the reaction CH2CO* → CH2C* + O* on Mo(111) by r2SCAN+rVV10//rev-vdW-DF2 (remark: not checked against measurements) => reaction energy (each species adsorbed separately) -1.19 eV
RuO(C2H5)F3* + H* → RuOF3* + C2H6* step on the (0001) surface of Ru by optB88-vdW//rev-vdW-DF2 (remark: this method puts whole depositions too far uphill) => reaction energy (each species adsorbed separately) -0.02 eV